Task: estimate the DFT-PBE result for cubic perovskite CaHfO3 (Pm-3m) (at 2 GPa) (remark: doubtful).
Answer: hole mass (harmonic mean over directions) 1.295 m_e

Task: estimate the PBE+D3(BJ) result for Cl2NbP2Sb (P-6m2, No. 187) (at 2 GPa).
Answer: lattice constant a 3.657 Å, lattice constant c 11.62 Å, density 4.289 g/cm³, mean distance to the nearest neighbour 2.648 Å, shortest distance from Cl to its first shell of neighbours 2.893 Å and longest distance from Cl to its first shell of neighbours 2.893 Å